When an m-HfO2 (001) slab in vacuum (P21/c, 12 cation layers) (without adsorbed species) is calculated with LDA on r²SCAN+rVV10 geometries (remark: not checked against measurements), the surface energy σ (mean of both faces) is 1.98 J m⁻², the energy with respect to the bulk monoclinic (P21/c) phase is 272.0 meV per cation and the abs(E_vac(top face) − E_vac(bottom face)) is 0.00 eV.
We ran r²SCAN+rVV10 on a free-standing (100) film of 6 cation layers cut from non-polar orthorhombic (Pbcn) Hf0.5Zr0.5O2 (indexed on a 4.9 × 5.7 × 5.2 Å cell, Hf and Zr in alternate planes, with 2 H2O taken up on each face per 30 Å² cell) (remark: this method missed its lab check) and found that its surface energy σ (mean of both faces, relative to the crystal and free H2O at 0 K) is -0.02 J m⁻² and its mean H2O uptake energy per molecule, relative to the adsorbate-free film (negative if downhill) is -2.108 eV.
We ran r²SCAN+rVV10 on an m-ZrO2 (-111) slab in vacuum (P21/c, 5 cation layers) (44 Å² surface cell, 4 H2O added to each of the top and bottom faces) (remark: this method missed its lab check) and found that its surface energy σ (mean of both faces, relative to the crystal and free H2O at 0 K) is -0.39 J m⁻² and its mean H2O uptake energy per molecule, relative to the adsorbate-free film (negative if downhill) is -1.216 eV.